Q: What does r²SCAN+U+rVV10 give for 2H delafossite YCuO₂?
A: The magnetization M is 0.00 μ_B/atom.

Task: estimate the DFT-r2SCAN result for GaO (Imm2).
Answer: B0 76 GPa

Q: What does DFT-HSE06 give for AgMg₂AlSe₄ (Pmn2₁, No. 31)?
A: The theoretical energy band gap is 3.05 eV.

Task: estimate the DFT-r2SCAN result for the (21-30) surface of ZrTi3 (P63/mmc).
Answer: surface energy γ 2.00 J/m²

Task: estimate the r²SCAN+DMFT on the frontier bands at 600 K result for bilayer ruthenate Ca₃Ru₂O₇ (bands: r2scan, kelvin: 600).
Answer: instantaneous on-site magnetic moment along a single axis from dynamical mean-field theory applied to the frontier bands 1.95 Bohr magnetons

Q: What does DFT-r2SCAN give for the (110) surface of LiCuO (I4/mmm)?
A: The E_vac − E_VBM is 3.86 eV.

Task: estimate the DFT-r2SCAN result for InGaAl₂O₆ (C2/c, No. 15).
Answer: B0 125 GPa

Q: What does r²SCAN+DMFT at 600 K with a fixed double counting, paramagnetic give for MnFe₇ (Im3̄m, No. 229)?
A: The theoretical paramagnetic-phase band gap from dynamical mean-field theory is 0.0 eV, the maximum instantaneous local moment along a single axis (DMFT) is 2.97 Bohr magnetons and the long-lived local magnetic moment (DMFT) is 2.42 Bohr magnetons.